DFT results

crystal	symmetry	case	functional	work function [eV]
CuZrHf(100) surface	I4mm	6.3 Å film	PBE	3.23